We ran r2SCAN meta-GGA on Cu₇GaSi₂ in I4/mmm and found that its states at the Fermi level is 0.27 per eV per atom.
We ran r2SCAN meta-GGA on MgIr₃(SO₄)₆ in R3 and found that its states at the Fermi level is 0.26 per eV per atom.
We ran r2SCAN meta-GGA on LaAg4Zn in F-43m and found that its states at the Fermi level is 0.51 per eV per atom.
When Sr₂Ni₅Ge₄ in C2/m is calculated with r2SCAN meta-GGA, the states at the Fermi level is 0.50 per eV per atom.
We ran r2SCAN meta-GGA on Sc₂Ir₅B₂P in P4/mbm and found that its states at the Fermi level is 0.21 per eV per atom.
When SrMg₂Sn₂ in P2₁/m is calculated with r2SCAN meta-GGA, the states at the Fermi level is 0.13 per eV per atom.
When CaIn2 in Imma is calculated with r2SCAN meta-GGA, the states at the Fermi level is 0.35 per eV per atom.
When Sr₂Pd₄BiSb₃ in P-4m2 is calculated with r2SCAN meta-GGA, the states at the Fermi level is 0.39 per eV per atom.
We ran r2SCAN meta-GGA on Ca₅Mg in Cmmm and found that its states at the Fermi level is 1.07 per eV per atom.
When Ba₃CaSn₃ in Cmcm is calculated with r2SCAN meta-GGA, the states at the Fermi level is 0.12 per eV per atom.
When HfPtAu in P4/nmm is calculated with r2SCAN meta-GGA, the states at the Fermi level is 0.29 per eV per atom.
When Cu₃Te₂S in Cmcm is calculated with r2SCAN meta-GGA, the states at the Fermi level is 0.32 per eV per atom.
We ran r2SCAN meta-GGA on CuAu₅Zn₈ in I-4 and found that its states at the Fermi level is 0.29 per eV per atom.
When Sc2CoP in P21/m is calculated with r2SCAN meta-GGA, the states at the Fermi level is 0.33 per eV per atom.
When ScZr₁₂Al₃ in P4/mmm is calculated with r2SCAN meta-GGA, the states at the Fermi level is 1.01 per eV per atom.
We ran r2SCAN meta-GGA on Y2Co3Si5 in C2/c and found that its states at the Fermi level is 0.33 per eV per atom.
We ran r2SCAN+rVV10 on Nb₂SeS₃ in P3m1 and found that its states at the Fermi level is 0.44 per eV per atom.
When LaY₂Rh₂ in Cmcm is calculated with r2SCAN meta-GGA, the states at the Fermi level is 0.68 per eV per atom.
When TiV₂C₂ in Immm is calculated with r2SCAN meta-GGA, the states at the Fermi level is 0.36 per eV per atom.
When Zr₄CuC₂ in Cmcm is calculated with r2SCAN meta-GGA, the states at the Fermi level is 0.59 per eV per atom.
When LaPt₃Si in P4mm is calculated with r2SCAN meta-GGA, the states at the Fermi level is 0.62 per eV per atom.
When Sc₃HfRh₂ in Pmc2₁ is calculated with r2SCAN meta-GGA, the states at the Fermi level is 0.85 per eV per atom.
When CuBe₂ in Fd-3m is calculated with r2SCAN meta-GGA, the states at the Fermi level is 0.14 per eV per atom.
We ran r2SCAN meta-GGA on Mg₄MnNb₃N₈ in R-3m and found that its states at the Fermi level is 0.35 per eV per atom.